Q: What does PET-MAD, on structures that it relaxed and DFT didn't give for L21 Ni₂TiSn (110) (remark: on (110), nearest to Ni and Ti)?
A: The ΔE‡(H₂O* dissociation, MLIP//MLIP) is 0.43 eV, the transition-state energy for H₂O dissociation (MLIP energies and geometries) is -0.48 eV and the dissociative adsorption energy of H₂O with fragments on neighboring sites, relaxed and evaluated with a machine-learned potential is -2.12 eV.

Task: estimate the PET-MAD, on structures that it relaxed and DFT didn't result for orthorhombic ScFe₂SiC (102) (space group Cmcm, No. 63) (remark: on (102), O next to Sc, H to Fe and Sc).
Answer: ΔE‡(H₂O* dissociation, MLIP//MLIP) 0.73 eV and transition-state energy for H₂O dissociation (MLIP energies and geometries) -0.17 eV

Q: What does PET-MAD, on structures that it relaxed and DFT didn't give for orthorhombic TmRuSi (101) (space group Pnma, No. 62) (remark: on (101), nearest to Ru and Tm)?
A: The ΔE‡(H₂O* dissociation, MLIP//MLIP) is 0.04 eV, the transition-state energy for H₂O dissociation (MLIP energies and geometries) is -0.94 eV and the dissociative adsorption energy of H₂O with fragments on neighboring sites, relaxed and evaluated with a machine-learned potential is -2.57 eV.

Q: What does PET-MAD, on structures that it relaxed and DFT didn't give for the (111) surface of C15 CaNi2 (space group Fd-3m) (remark: on (111), O next to Ca, H to Ca and Ni)?
A: The ΔE‡(H₂O* dissociation, MLIP//MLIP) is 0.13 eV and the transition-state energy for H₂O dissociation (MLIP energies and geometries) is -0.88 eV.

Q: What does PET-MAD, on structures that it relaxed and DFT didn't give for the (101) surface of W2Si (space group Fddd) (remark: on (101), next to W)?
A: The ΔE‡(H₂O* dissociation, MLIP//MLIP) is 0.60 eV, the transition-state energy for H₂O dissociation (MLIP energies and geometries) is -0.49 eV and the dissociative adsorption energy of H₂O with fragments on neighboring sites, relaxed and evaluated with a machine-learned potential is -2.20 eV.